Within r²SCAN, tetragonal Pt4Se2SCl2 [I-4m2] is found to have a net magnetic moment μ of 0.00 μB per atom.